1. rhombohedral V2PtNiSi2 in R3m, rhombohedral: PBEsol calculated band gap 0.00 eV
2. cubic Ca4Te3Se in Pm-3m, cubic: PBEsol lattice constant a 6.206 Å, density 4.322 g/cm³, mean distance to the nearest neighbour 3.103 Å
3. tetragonal LuScO2Br2 in P4mm, tetragonal: revPBE (remark: doubtful: it includes the strain energy of another functional's geometry) energy of formation -2.62 eV per atom
4. trigonal Ni2In3 in P-3m1, trigonal, -1% biaxial strain in the (0001) plane: PET-OMat-S (machine-learned potential) lowest optical phonon at the zone centre (negative if imaginary) 105.0 cm⁻¹
5. rutile titanium dioxide: GFN1-xTB (tight binding) energy relative to the anatase structure -70.06 meV/atom
6. rhombohedral Mg6ZnSe7 in R-3m, rhombohedral: PBEsol+D3(BJ) mean electron mass 0.32 electron masses
7. orthorhombic Ag4Cu3In3 in Amm2, orthorhombic, at 10 GPa: PBEsol volume 15.5 Å³ per atom
8. BaSnHf2O6 in Pmm2, -0.8% biaxial strain in the (001) plane: GLLB-SC calculated smallest direct gap 5.243 eV